Crystal	Space group	Method	Remark	Result	observed
Pd2OF3	Pm	PBEsol+U	signs depend on the cell's orientation	piezoelectric strain coefficient (d31) -2.6 pC/N; piezoelectric strain coefficient (d32) 0.2 pC/N; piezoelectric strain coefficient (d33) 1.9 pC/N; piezoelectric strain coefficient (d35) 1.5 pC/N	-
wurtzite ZnTe	P63mc	r²SCAN+rVV10 and r²SCAN	signs depend on the cell's orientation	piezoelectric strain coefficient (d15) -0.4 pC/N; piezoelectric strain coefficient (d31) 0.2 pC/N; piezoelectric strain coefficient (d33) -1.1 pC/N	-
Mg2Ge2As3P	C2	r2SCAN	signs depend on the cell's orientation	piezoelectric strain coefficient (d14) 1.7 pC/N; piezoelectric strain coefficient (d16) -2.3 pC/N; piezoelectric strain coefficient (d21) -0.6 pC/N; piezoelectric strain coefficient (d22) -0.4 pC/N; piezoelectric strain coefficient (d23) 1.2 pC/N; piezoelectric strain coefficient (d25) 0.2 pC/N	-
MoAlSc2O6	R3	r²SCAN+U and HSE06	signs depend on the cell's orientation	piezoelectric strain coefficient (d11) -0.2 pC/N; piezoelectric strain coefficient (d14) -0.9 pC/N; piezoelectric strain coefficient (d15) -2.3 pC/N; piezoelectric strain coefficient (d22) -1.2 pC/N; piezoelectric strain coefficient (d31) -1.1 pC/N; piezoelectric strain coefficient (d33) 4.6 pC/N	-
Zn3ScAlO6	R3m	r2SCAN	signs depend on the cell's orientation	piezoelectric strain coefficient (d15) -3.0 pC/N; piezoelectric strain coefficient (d22) 0.9 pC/N; piezoelectric strain coefficient (d31) -0.8 pC/N; piezoelectric strain coefficient (d33) 1.7 pC/N	-
Cu3NbTe3Se	R3m	r²SCAN+rVV10 and r²SCAN	signs depend on the cell's orientation	piezoelectric strain coefficient (d15) 3.4 pC/N; piezoelectric strain coefficient (d22) 1.3 pC/N; piezoelectric strain coefficient (d31) 0.8 pC/N; piezoelectric strain coefficient (d33) -3.3 pC/N	-
KLaSiC4N8	P21212	r2SCAN	signs depend on the cell's orientation	piezoelectric strain coefficient (d14) 0.1 pC/N; piezoelectric strain coefficient (d25) 1.3 pC/N; piezoelectric strain coefficient (d36) -3.6 pC/N	-
MgCu2SiTe4	I-42m	r²SCAN+rVV10 and r²SCAN	signs depend on the cell's orientation	piezoelectric strain coefficient (d14) -1.2 pC/N; piezoelectric strain coefficient (d36) -0.4 pC/N	-
HfMgBa2S5	Cmc21	r²SCAN+rVV10 and r²SCAN	signs depend on the cell's orientation	piezoelectric strain coefficient (d15) 5.1 pC/N; piezoelectric strain coefficient (d24) 1.9 pC/N; piezoelectric strain coefficient (d31) -4.1 pC/N; piezoelectric strain coefficient (d32) -1.7 pC/N; piezoelectric strain coefficient (d33) 11.2 pC/N	-
BaCu4TiO17P4	P4212	r²SCAN and HSE06	signs depend on the cell's orientation	piezoelectric strain coefficient (d14) 0.1 pC/N	-
CaSrNF	R3m	r2SCAN	signs depend on the cell's orientation	piezoelectric strain coefficient (d15) -20.3 pC/N; piezoelectric strain coefficient (d22) 5.2 pC/N; piezoelectric strain coefficient (d31) -2.6 pC/N; piezoelectric strain coefficient (d33) 1.2 pC/N	-
Sm3Au3Sb4	I-43d	r²SCAN+rVV10 and r²SCAN	signs depend on the cell's orientation	piezoelectric strain coefficient (d14) -14.5 pC/N	-
Y5La11O24	C2	r2SCAN	signs depend on the cell's orientation	piezoelectric strain coefficient (d14) 0.3 pC/N; piezoelectric strain coefficient (d16) 0.2 pC/N; piezoelectric strain coefficient (d21) 0.0 pC/N; piezoelectric strain coefficient (d22) 0.4 pC/N; piezoelectric strain coefficient (d23) 0.2 pC/N; piezoelectric strain coefficient (d25) 0.3 pC/N	-
Bi12FeO20	I222	r²SCAN+U and HSE06	signs depend on the cell's orientation	piezoelectric strain coefficient (d14) -90.0 pC/N; piezoelectric strain coefficient (d25) -60.0 pC/N; piezoelectric strain coefficient (d36) -44.0 pC/N	-
SnI2O6F2	P21	r²SCAN+rVV10 and r²SCAN	signs depend on the cell's orientation	piezoelectric strain coefficient (d34) -5.1 pC/N; piezoelectric strain coefficient (d36) 3.8 pC/N	-
NaBrO3	P213	r2SCAN	signs depend on the cell's orientation	piezoelectric strain coefficient (d14) -1.8 pC/N	piezoelectric coefficient d14 -2.6 pC/N
Al2Zn2S5	P21	r2SCAN	signs depend on the cell's orientation	piezoelectric strain coefficient (d34) 5.1 pC/N; piezoelectric strain coefficient (d36) 0.5 pC/N	-
MgGeP2	I-42d	r2SCAN	signs depend on the cell's orientation	piezoelectric strain coefficient (d14) 2.1 pC/N; piezoelectric strain coefficient (d36) 4.6 pC/N	-
Ge5Si11	P1	r2SCAN	signs depend on the cell's orientation	piezoelectric strain coefficient (d31) 0.0 pC/N; piezoelectric strain coefficient (d32) 0.0 pC/N; piezoelectric strain coefficient (d33) 0.0 pC/N; piezoelectric strain coefficient (d34) 0.0 pC/N; piezoelectric strain coefficient (d35) 0.0 pC/N; piezoelectric strain coefficient (d36) 0.0 pC/N	-
In4CdP4Se	R3m	r²SCAN+rVV10 and r²SCAN	signs depend on the cell's orientation	piezoelectric strain coefficient (d15) -1.6 pC/N; piezoelectric strain coefficient (d22) -0.8 pC/N; piezoelectric strain coefficient (d31) -0.7 pC/N; piezoelectric strain coefficient (d33) 1.3 pC/N	-
TiZr3Pb4O12	Cm	r2SCAN	signs depend on the cell's orientation	piezoelectric strain coefficient (d31) 46.3 pC/N; piezoelectric strain coefficient (d32) 15.4 pC/N; piezoelectric strain coefficient (d33) -72.7 pC/N; piezoelectric strain coefficient (d35) 25.3 pC/N	-
Sn2ClF3	P213	r2SCAN	signs depend on the cell's orientation	piezoelectric strain coefficient (d14) -37.5 pC/N	-
Ta2CrO5N	Pmn21	r²SCAN+U and HSE06	signs depend on the cell's orientation	piezoelectric strain coefficient (d15) -13.1 pC/N; piezoelectric strain coefficient (d24) -5.1 pC/N; piezoelectric strain coefficient (d31) -0.9 pC/N; piezoelectric strain coefficient (d32) 0.2 pC/N; piezoelectric strain coefficient (d33) -1.6 pC/N	-
Zr3Sc4O12	P1	r2SCAN	signs depend on the cell's orientation	piezoelectric strain coefficient (d21) 0.4 pC/N; piezoelectric strain coefficient (d22) 0.2 pC/N; piezoelectric strain coefficient (d23) -0.6 pC/N; piezoelectric strain coefficient (d24) -0.1 pC/N; piezoelectric strain coefficient (d25) 0.2 pC/N; piezoelectric strain coefficient (d26) 0.2 pC/N	-